Computed values

## NbTa<sub>2</sub>Hf<sub>3</sub>C<sub>6</sub> in P-1, V<sub>Hf</sub><sup>0</sup> (site 1 of 2), 24-atom cell, from the pure elements
PBEsol results
formation energy: 7.01 eV

## Ga<sub>4</sub>AsSb<sub>3</sub> in P-4m2, V<sub>Sb</sub><sup>0</sup> (site 1 of 2), 32-atom cell, from the pure elements
LDA results
formation energy: 2.92 eV

## TaSi<sub>2</sub>C<sub>3</sub> in Cm, Si<sub>i</sub><sup>0</sup>, 36-atom cell, from the pure elements
r²SCAN results
formation energy: 2.55 eV

## Mg2Cd3S5 in R3m, neutral Mg vacancy (site 1 of 2), 30-atom cell, from the pure elements
r²SCAN results
formation energy: 6.49 eV

## BiCuAgO<sub>4</sub> in Imma, Bi<sub>Cu</sub><sup>0</sup>, 28-atom cell, from the pure elements
LDA results
remark: doubtful: it includes the strain energy of another functional's geometry
formation energy: -1.29 eV

## Pt2Au13 in P-1, neutral O interstitial, 30-atom cell, Pt-rich
HSE06 results
remark: doubtful: it includes the strain energy of another functional's geometry
formation energy: 1.91 eV

## Al<sub>2</sub>InSc<sub>3</sub>N<sub>6</sub> in Cm, In<sub>Al</sub><sup>0</sup> (5-fold site), 36-atom cell, from the pure elements
SG4 results
formation energy: 2.89 eV

## SnInAu in F-43m, He<sub>i</sub><sup>0</sup>, 24-atom cell, from the pure elements
PBEsol results
formation energy: 0.47 eV

## Al<sub>6</sub>NiRu<sub>3</sub> in Amm2, V<sub>Ru</sub><sup>0</sup> (next to 9 Al, 4 Ni and 1 Ru), 30-atom cell, from the pure elements
r2SCAN-L results
remark: doubtful: it includes the strain energy of another functional's geometry
formation energy: 1.51 eV

## zinc-blende AlAs in F-43m, neutral As vacancy, 54-atom cell, As-rich
r²SCAN results
remark: doubtful
formation energy: 4.51 eV

## rutile-type ZrO2 in P42/mnm, neutral H interstitial, 24-atom cell, O-rich
LDA results
remark: doubtful: it includes the strain energy of another functional's geometry
formation energy: 1.26 eV

## ScGe3 in Cmcm, neutral N interstitial, 32-atom cell, Sc-rich
PET-OMat-S (machine-learned potential) results
formation energy: 0.37 eV

## Al<sub>3</sub>InAs<sub>2</sub>Sb<sub>2</sub> in Cmm2, Sb<sub>In</sub><sup>0</sup>, 32-atom cell, from the pure elements
SCAN+rVV10 results
remark: doubtful: it includes the strain energy of another functional's geometry
formation energy: 1.69 eV

## Zr3Nb2CN4 in Cm, neutral Zr vacancy (site 2 of 3), 30-atom cell, from the pure elements
r2SCAN+SOC results
remark: doubtful: it includes the strain energy of another functional's geometry
formation energy: 2.13 eV

## Na<sub>2</sub>Te<sub>3</sub>Mo<sub>3</sub>O<sub>16</sub> in C2, V<sub>O</sub><sup>0</sup> (site 3 of 8), 24-atom cell, from the pure elements
PBEsol results
formation energy: 3.17 eV

## YAu5 in F-43m, neutral Y vacancy, 24-atom cell, Y-rich
TM results
remark: doubtful: it includes the strain energy of another functional's geometry
formation energy: 4.28 eV

## Al<sub>5</sub>GaN<sub>6</sub> in Amm2, V<sub>N</sub><sup>0</sup> (site 2 of 6), 48-atom cell, from the pure elements
PBEsol results
formation energy: 5.42 eV

## Ga<sub>2</sub>In<sub>4</sub>P<sub>3</sub>As<sub>3</sub> in P-4m2, In<sub>Ga</sub><sup>0</sup>, 24-atom cell, from the pure elements
PBEsol results
remark: doubtful
formation energy: 0.24 eV

## Ga<sub>2</sub>In<sub>5</sub>AsSb<sub>6</sub> in P1, In<sub>Ga</sub><sup>0</sup> (next to 2 As and 2 Sb), 28-atom cell, from the pure elements
PBEsol results
formation energy: -0.04 eV

## AlSc<sub>3</sub>Y<sub>2</sub>N<sub>6</sub> in C2, V<sub>Al</sub><sup>0</sup>, 48-atom cell, from the pure elements
PBEsol results
formation energy: 6.70 eV

## Pd<sub>2</sub>FeO<sub>6</sub>, V<sub>Fe</sub><sup>0</sup> in a sheet, 36-atom cell, from the pure elements
HSE06 results
remark: doubtful: it includes the strain energy of another functional's geometry
formation energy: 9.44 eV

## MgH6Cu3O6Cl2 in P-3m1, neutral Cu vacancy, 36-atom cell, from the pure elements
WC results
remark: doubtful: it includes the strain energy of another functional's geometry
formation energy: 2.30 eV

## AlGaTi in I4<sub>1</sub>/amd, Ti<sub>Ga</sub><sup>0</sup>, 24-atom cell, from the pure elements
AM05 results
remark: doubtful: it includes the strain energy of another functional's geometry
formation energy: 0.51 eV

## Al<sub>3</sub>Ga<sub>5</sub>P<sub>8</sub> in Cm, V<sub>P</sub><sup>0</sup> (site 5 of 8), 32-atom cell, from the pure elements
LDA results
remark: doubtful: it includes the strain energy of another functional's geometry
formation energy: 3.29 eV

## SnTiS<sub>4</sub> in P3m1, V<sub>Sn</sub><sup>0</sup> (site 2 of 2), 36-atom cell, from the pure elements
N12 results
remark: doubtful: it includes the strain energy of another functional's geometry
formation energy: 6.33 eV

## In<sub>3</sub>WTi<sub>4</sub> in P4/mmm, V<sub>In</sub><sup>0</sup> (13-fold site), 32-atom cell, from the pure elements
r²SCAN results
formation energy: 1.91 eV

## AlInMgO<sub>4</sub> in Cm, V<sub>Al</sub><sup>0</sup> (4-fold site), 28-atom cell, from the pure elements
PBEsol results
formation energy: 10.82 eV

## SnGe<sub>2</sub>C in P-6m2, V<sub>Ge</sub><sup>0</sup> (next to 4 Ge), 32-atom cell, from the pure elements
LDA results
remark: doubtful: it includes the strain energy of another functional's geometry
formation energy: 1.27 eV

## Pt<sub>4</sub>ScCa<sub>2</sub>Si<sub>3</sub> in C222, Si<sub>Pt</sub><sup>0</sup> (site 2 of 3), 30-atom cell, from the pure elements
PET-OMat-S (machine-learned potential) results
formation energy: 1.42 eV

## Sn<sub>3</sub>Si<sub>3</sub>CGe<sub>5</sub> in Cm, V<sub>Ge</sub><sup>0</sup> (site 2 of 5), 36-atom cell, from the pure elements
PET-OMat-S (machine-learned potential) results
formation energy: 2.85 eV

## Co<sub>3</sub>MnSe<sub>4</sub> in P-43m, V<sub>Mn</sub><sup>0</sup>, 32-atom cell, from the pure elements
PBEsol results
formation energy: 1.59 eV

## Mo<sub>6</sub>NbTi in Amm2, Ti<sub>Nb</sub><sup>0</sup>, 32-atom cell, from the pure elements
r²SCAN results
formation energy: -0.02 eV